Compound & Symmetry & System & Functional & Result \\
\hline
strontium orthostannate (Sr$_{2}$SnO$_{4}$) & No. 189 & (10$\bar{1}$0) slab & r²SCAN & surface formation energy 1.10 J m-2 \\
Cs$_{2}$CuVTe$_{3}$S & No. 57 & - & r²SCAN & volume 36.6 Å^3/atom \\
Sb$_{4}$Te$_{2}$Se & No. 164 & temperature: 300 & r2SCAN+rVV10 & Γ$_{4ph}$/Γ$_{total}$ of heat-carrying phonons at 300 K (r2SCAN, BTE) 17.2 %; phonon MFP at 50% of cumulative κ$_{L}$ at 300 K from the Boltzmann transport equation with r2SCAN 32.8 nm \\
BiSbSe$_{3}$S & No. 8 & temperature: 600, bands: hse06, doping: 19 & Boltzmann transport at a constant relaxation time (r2SCAN's bands fitted to HSE06's, with spin-orbit coupling) & CRTA Seebeck coefficient α at n$_{h}$ = 10¹⁹ cm⁻³ and T = 600 K 391 μV/K; m*$_{cond}$ (10¹⁹ holes/cm³, 600 K) 0.46 m_0; N$_{v}$*K* for 10¹⁹ holes/cm³ at T = 600 K 3.4; p-type power factor maximised over carrier concentration at 600 K for a 10 fs scattering time 36.4 μW/(cm K²); p-type PF_max (best axis, 600 K, τ = 10 fs) 52.3 μW/(cm K²); p-type power factor anisotropy at 600 K (best-axis peak over worst-axis value at the same doping) 4.7 \\
Sc$_{3}$TiRh$_{4}$SbTe$_{3}$ & No. 215 & gap: HSE06, wavelength: 365, period: 100, width: 30, height: 150 & Meep, on r2SCAN with the gap of HSE06 & wire-grid extinction ratio (ER) at λ = 365 nm 39.9 dB; wire-grid polarizer transmittance at 365 nm 63 % \\
BaCu$_{2}$O$_{4}$ & No. 65 & temperature: 300 & HSE & component of the lattice thermal conductivity tensor along c at 300 K (DFT-HSE06, BTE) 5.09 W/(m K) \\
La$_{2}$Rh$_{3}$PdGe$_{4}$(001) surface & No. 115 & - & r²SCAN & surface formation energy 1.12 J m-2 \\
CsScBr4 & Pnma & - & HSE & E$_{form}$ -1.92 eV atom⁻¹ \\
Lu2CO & P4/mmm & - & G0W0@r2SCAN & G0W0 electron lifetime at 2 eV 8.2 fs; inelastic mean free path (IMFP) of 2 eV electrons from G₀W₀ 6.5 nm; inelastic mean free path (IMFP) of 5 eV electrons from G₀W₀ 1.5 nm; inelastic lifetime τ of 2 eV holes in the G0W0 approximation 6.4 fs; hole λ$_{inel}$ (2 eV, G₀W₀) 3.0 nm \\
K$_{2}$Hf$_{3}$O$_{6}$(O$_{2}$) & No. 11 & - & r2SCAN0 & computed smallest direct gap 5.00 eV; ρ 5.59 g/cm³; E$_{hull}$ (compound itself excluded from the hull) 63 meV/atom \\
palladium(II) bromide (PdBr$_{2}$) & No. 148 & - & r²SCAN & bulk modulus 9 GPa \\
IrGaSi$_{6}$ & No. 166 & - & r²SCAN & shear elastic modulus 54 GPa; Young's modulus (Y) 139 GPa \\
BaB3N3F2 & P-3 & - & r²SCAN & E$_{form}$ -2.28 eV atom⁻¹ \\
β-VO(PO4) & Pnma & temperature: 300 & Boltzmann equation in r2SCAN+U & average lattice thermal conductivity at 300 K from the Boltzmann transport equation with r2SCAN+U 5.34 W/(m K); lattice thermal conductivity along the least conductive direction at 300 K (r2SCAN+U) 2.96 W/(m K); κ$_{lat}$ anisotropy (most conductive over least conductive direction) at T = 300 K calculated with r2SCAN+U 3.2; r2SCAN+U average phonon linewidth-to-frequency ratio at 300 K 1.7 %; relative contribution of phonon coherences to the lattice thermal conductivity at 300 K (BTE, r2SCAN+U) 9.27 % \\
ScWMoB6 & P3m1 & - & Meep, on r2SCAN & photomask dense-line image contrast 96.9 %; two-pitch best-focus delta of the mask 5.6 nm \\
cubic lithium bismuthide & - & temperature: 300, bands: hse06, carriers: electrons, doping: 19 & perturbation theory (r2SCAN) & ε$_{inf}$ specified in the AMSET settings 10.6 \\